Calculated properties

Compound  Space group  System  lab value  Functional  Remark  Calculated bandgap [eV]
Ta2IrPtCu2Al2  No. 115  using the Zr2IrPtCu2Al2 cell parameters  -  HISS  -  0.00
ordered TiSi0.75Ge0.25  No. 65  -  -  WC  -  0.00
Ba2MgSe3  Immm  -  -  PBEsol  doubtful: two programs disagree under PBEsol  1.81
YNiB2  No. 38  +2.25% axial strain in the [100] direction  -  HSE06  -  0.00
Mn3FeRu2Ni3Ga3  No. 44  -  -  optB88-vdW  -  0.00
Ge2AsPSe2  No. 2  -  -  HSE06+D3(BJ)  -  1.04
Ta2NbC3  No. 71  -  -  HSE06  -  0.00
ordered Ge1.5Si1.5C  No. 160  -  -  r²SCAN+SOC  -  0.00
wurtzite AlN  P63mc  -1.6% biaxial strain in the (11-20) plane  unstrained AlN (P63mc): band gap 6.1 eV  PBEsol  -  4.17
BaSr2Tl3S3Cl3  No. 8  biaxially strained by -1% in the (001) plane  -  M06-2X  -  5.45
CrP2  No. 194  -  -  r²SCAN0  -  1.49
Rb2InScS4  No. 10  -  -  DD-RSH-CAM+SOC  -  3.06